HSE06 hybrid DFT predicts that an N atom (bonded to 1 H at 1.03 Å and 3 Si at 1.86 to 1.96 Å; bonded to the added H; 1.2 Å into the amorphous SiO2 from the interface at the Si face (0001) of 4H-SiC) at interstitial H (charge +1; 1.4 Å into the amorphous SiO2 from the interface at the Si face (0001) of 4H-SiC) in a stack of nitrided SiO2 on the polar faces of 4H-SiC (remark: one small model of the interface) has an IAO partial charge on N in the ground state of -0.93 e. HSE06 hybrid DFT predicts that an N atom (bonded to 2 Si at 1.63 to 1.65 Å with an angle of 118°; 2.8 Å from the defect's centre; 3.5 Å into the amorphous Si3N4 from the interface at the Ga face (0001) of GaN) at an N vacancy (charge 0; spin moment 1 μB; 5.1 Å into the amorphous Si3N4 from the interface at the Ga face (0001) of GaN) in a stack of Si3N4 on the polar faces of GaN (remark: one small model of the interface; includes a wider rearrangement of the stack; atoms move off their sites; a lower structure may be missing) has an IAO partial charge on N in the ground state of -1.17 e. HSE06 hybrid DFT predicts that an N atom (bonded to 3 Ga at 1.94 to 1.95 Å and 1 Ge at 2.02 Å; bonded to the added Ge; 1.6 Å into the GaN from the interface at the Ga face (0001) of GaN) at a Ga dangling bond (backed by three N) with Ge in place of the Ga (charge 0; 0.6 Å into the GaN from the interface at the Ga face (0001) of GaN) in a stack of Al2SiO5/GaN(0001) stack (remark: one small model of the interface) has an IAO partial charge on N in the ground state of -0.84 e. HSE06 hybrid DFT predicts that an N atom (bonded to 2 H at 1.01 to 1.04 Å and 2 Si at 1.77 to 1.93 Å; 4.1 Å from the defect's centre; 1.4 Å into the amorphous Si3N4 from the interface at the N face (000-1) of Al0.25Ga0.75N) at an N vacancy (charge +3; 3.7 Å into the amorphous Si3N4 from the interface at the N face (000-1) of Al0.25Ga0.75N) in a stack of Si3N4 on the polar faces of Al0.25Ga0.75N (remark: one small model of the interface; includes a wider rearrangement of the stack; atoms move off their sites; a bond of the stack has broken) has an IAO partial charge on N in the ground state of -0.85 e. HSE06 hybrid DFT predicts that an added N atom (bonded to 2 O at 1.23 to 1.25 Å and 1 Zn at 2.21 Å; 0.9 Å into the amorphous InGaZn4O7 from the interface) at an O vacancy with added NH (charge +6; 1.6 Å into the amorphous InGaZn4O7 from the interface) in a stack of amorphous InGaZn4O7 capped with amorphous HfO2 (remark: one small model of the interface; includes a wider rearrangement of the stack; an unsure alignment; atoms move off their sites; the passivant doesn't stay bonded at the defect) has an IAO partial charge on N in the ground state of 0.28 e. HSE06 hybrid DFT predicts that an N atom (bonded to 4 Ga at 1.93 to 1.97 Å; 4.2 Å from the defect's centre; 1.6 Å into the GaN from the interface at the Ga face (0001) of GaN) at an N vacancy with added H (charge 0; 0.9 Å into the GaN from the interface at the Ga face (0001) of GaN) in a stack of pseudomorphic Al0.25Ga0.75N on GaN(0001) (remark: one small model of the interface; the alloy is an ordered stand-in) has an IAO partial charge on N in the ground state of -0.85 e. HSE06 hybrid DFT gives an added N atom (bonded to 2 H at 1.01 Å and 1 Si at 1.70 Å; 2.0 Å into the amorphous SiO2 from the interface) at a Si dangling bond (backed by two O and one Si) with added NH2 (charge 0; 1.7 Å into the amorphous SiO2 from the interface) in a stack of SiO2 on Si(110) (remark: one small model of the interface) an IAO partial charge on N in the ground state of -0.94 e.